Simulation summary

MoRh4 (I4/m), (110) surface, 8.5 Å film by DFT-PBEsol → vacuum work function 4.61 eV
RaAg₂SiSe₄(001) (I222), slab thickness = 4.2 Å by DFT-PBEsol → electron affinity χ 3.31 eV
titanium bismuth nitride Ti₆Bi₂N (P3̄m1), (0001)-oriented surface, slab thickness = 19.2 Å by DFT-HSE06 → vacuum work function 3.96 eV
ScSH (P6̄m2) by DD-RSH-CAM → computed widest gap in the density of states around EF 1.936 eV, computed gap between the highest occupied and lowest unoccupied levels 1.936 eV